DFT results

Q: What does r²SCAN give for orthorhombic Ga₂Cu₃Sr (Cmcm, #63)?
A: The colour parameter L* is 81, the CIELAB a* is 2, the CIELAB b* (+ yellow, − blue) is 9 and the C* (CIELAB color) is 10.

Q: What does r²SCAN give for rhombohedral Zn₃Ag₂ (R3̄m, #166)?
A: The density of states at the Fermi energy is 0.26 per eV per atom.

Task: estimate the r2SCAN+rVV10 result for orthorhombic SbOF (Pnma, #62).
Answer: hole eff. mass (a direction) 1.4 m0, effective hole mass along the crystallographic c axis 4.2 m0 and hole eff. mass (b direction) 16 m0

Task: estimate the r²SCAN result for cubic AuRhMg₂ (Fm3̄m, #225).
Answer: minimum magnesium–gold bond distance d_min 2.74 angstrom and minimum magnesium–rhodium bond distance d_min 2.74 angstrom

Task: estimate the r²SCAN result for tetragonal Au₅RuLa₈ (I4̄, #82).
Answer: density of states at the Fermi level with spin-orbit coupling 1.03 per eV per atom

Q: What does r²SCAN give for the 237Np nuclear gamma resonance (NGR) spectrum of rhombohedral PuNpO₄ (R3̄m, #166)?
A: The Np IS vs. NpAl₂ is -6 mm/s.

Q: What does r²SCAN give for hexagonal Fe₃Ta₄ (P6/mmm, #191)?
A: The zz component of the Fe electric-field-gradient tensor in its principal axis system is -0.82 ×10²¹ V/m² and the asymmetry parameter η of the Fe EFG tensor is 0.15.

Task: estimate the r²SCAN result for tetragonal AlGa₂Cu₉ (P4/mmm, #123).
Answer: formation energy per atom -0.13 eV per atom

Q: What does r²SCAN give for orthorhombic PuAsN (Cmcm, #63)?
A: The formation energy per atom is -1.12 eV per atom.

Task: estimate the r²SCAN result for tetragonal Cu₂Mg₆Sr (P4/mmm, #123).
Answer: 3d orbital population per Cu atom (occupied states) 9.9 and occupied Cu 3d band centre relative to EF -2.89 eV

Task: estimate the r²SCAN result for monoclinic Y₆C₂O₂N (C2/m, #12).
Answer: ⟨V_Bader⟩(Y) 15.4 Å³, ⟨V_Bader⟩(C) 19.2 Å³, ⟨V_Bader⟩(O) 14.9 Å³ and ⟨V_Bader⟩(N) 16.5 Å³

Task: estimate the r²SCAN result for tetragonal Al₃WTi₄ (P4/mmm, #123).
Answer: saturation magnetization 0.050 T and spin polarization at EF 40 %

Q: What does r²SCAN give for rhombohedral Sn₂Ni₃Mn₃ (R3m, #160)?
A: The bulk resistivity times mean free path along the axis where the product is largest is 29.2 ×10⁻¹⁶ Ω m².

Task: estimate the r²SCAN result for tetragonal BiSn₃Rh₄La₂ (P4̄m2, #115).
Answer: ⟨V_Bader⟩(La) 22.9 Å³, ⟨V_Bader⟩(Rh) 22.4 Å³, ⟨V_Bader⟩(Sn) 21.2 Å³ and ⟨V_Bader⟩(Bi) 23.7 Å³

Task: estimate the r²SCAN result for LiPtInO4 (Imma).
Answer: me* 0.66 m0

Q: What does r²SCAN give for orthorhombic In₉Ag₂Sr₃ (Immm, #71)?
A: The real dielectric function ε1(633 nm) is -6.7 and the imaginary part of the relative permittivity at 633 nm is 26.

Task: estimate the r²SCAN result for tetragonal Sc₄CSe₃ (I4/mmm, #139).
Answer: calculated band gap Eg 0.00 eV

Task: estimate the r²SCAN result for orthorhombic Ga₃Pd (Cmcm, #63).
Answer: average volume per atom 16.6 Å³ per atom

Q: What does r2SCAN+rVV10 give for monoclinic PaLaSr₂P₄ (P2/m, #10)?
A: The 3p orbital population per P atom (occupied states) is 4.1 and the barycentre of the filled part of the P 3p band referenced to the valence band edge Ev is -1.55 eV.

Task: estimate the r²SCAN result for orthorhombic FeMnB₂ (Amm2, #38).
Answer: formation energy per atom -0.39 eV per atom

Task: estimate the r²SCAN result for rhombohedral MgAgF₃ (R3̄c, #167).
Answer: mean Bader effective charge QB of Ag 0.79 e, mean Bader effective charge QB of Mg 1.79 e and mean Bader effective charge QB of F -0.86 e

Task: estimate the r2SCAN+rVV10 result for trigonal PuInCaCl₆ (P3̄1c, #163).
Answer: VB1–VB2 splitting in the spin channel of the VBM 0.00 eV and E_VBM − E_VBM(opposite spin) 0.72 eV

Q: What does r²SCAN give for pyrochlore Hf₂La₂O₇ (Fd3̄m, #227)?
A: The Hf quadrupolar coupling constant CQ (absolute value) is 2043 MHz and the highest Hf NQR frequency is 438 MHz.

Task: estimate the r²SCAN result for K2AgCaF6 (P4/mmm).
Answer: average volume per atom 16.8 Å³ per atom